First-principles data

[mBEEF] Mo3WOs2Te8 (space group P1) (remark: doubtful: it includes the strain energy of another functional's geometry): energy of mixing from Mo2OsTe4 and W2OsTe4 in the P-1 structure = -2.031 meV/atom
[r2SCAN meta-GGA] Cr2GaRbO8 (space group C2/m), Cr-site Nb (Nb(Cr)), sublattice concentration 1/6: net spin moment of the cell = 1 μB, largest spin moment on one atom = 0.720 μB
[DFT (PBEsol)] Ga3CuGe (space group P3_121): energy of formation = 0.0 eV per atom
[DFT (PBEsol)] Zn8Ti3Zr (space group P3m1), neutral Zn vacancy (V(Zn)) (site 1 of 4), simulation box of 36 atoms: density of states within about 0.4 eV of the Fermi level = 0.735 states/eV per atom, spin polarisation near the Fermi level = -6.28 %, net spin moment of the cell = 14.28 μB, largest spin moment on one atom = 1.126 μB
[HSE06 hybrid DFT] RuMn2Nb3 (space group P4/mmm), Nb-site W (W(Nb)) (next to 8 Mn and 6 Nb), sublattice concentration 1/12: substitution energy = 1.0 eV
[vdW-DF-C09] LiRbCsSb (space group P2_1/m): mean electron mass = 0.16 electron masses
[DFT (PBEsol)] PbGeN6Br2 (space group Pm): mean electron mass = 0.55 electron masses
[r2SCAN+rVV10] D03 Fe3Ge, Ge-site Sn (Sn(Ge)), sublattice concentration 1/8: density of states within about 0.4 eV of the Fermi level = 0.779 states/eV per atom, spin polarisation near the Fermi level = -50.95 %, net spin moment of the cell = 57.23 μB, largest spin moment on one atom = 2.729 μB
[HSE06 hybrid DFT] CrTi2CN2(001) (space group Immm), 13.3 Å slab (remark: doubtful: it includes the strain energy of another functional's geometry): surface energy = 2.9 J/m²
[r2SCAN meta-GGA] Co4LaB (space group P6/mmm), La-site Ca (Ca(La)) (20-fold site), sublattice concentration 1/6: lattice constant a = 5.148 Å, lattice constant c = 6.727 Å, mean distance from the doped site to its 20 nearest neighbours = 3.138 Å, change in volume per atom = -0.206 %
[DFT (PBEsol)] AgHgSI (space group P212121), (010) surface, 11.3 Å film: electron affinity = 4.2 eV
[r2SCAN meta-GGA] Ge2S3Se, nanosheet: ionization potential = 6.1 eV
[HSE06 hybrid DFT] Al3AgMn2(110) (space group P4/mmm), 7.8 Å slab: spin polarisation near the Fermi level = -42.26 %, largest spin moment on one atom = 4.075 μB
[GAM] Hf2PdAg3 (space group P4mm), Pt substituting for Pd, 1 in 4: density of states within about 0.4 eV of the Fermi level = 0.459 states/eV per atom
[r2SCAN meta-GGA] Al2Ga2As3Sb (space group Cmm2): lattice constant a = 8.196 Å, lattice constant b = 8.207 Å, lattice constant c = 5.792 Å, density = 4.602 g/cm³, mean distance to the nearest neighbour = 2.494 Å, mean distance from Al to its 4 nearest neighbours = 2.509 Å
[PET-OMat-S (machine-learned potential)] Ba2S (space group P4/nmm), neutral Ba vacancy (V(Ba)) (5-fold site), supercell size: 24 atoms, chemical potential limit: S-rich: defect formation energy = -0.3 eV